First-principles data

Cd solute at the Σ5(210)[001] STGB in fcc Al, one solute per 0.89 nm² of boundary area by r²SCAN (remark: not checked against measurements) → E(solute at its most stable site on either fracture surface) − E(solute on a substitutional site in bulk Al) -0.87 eV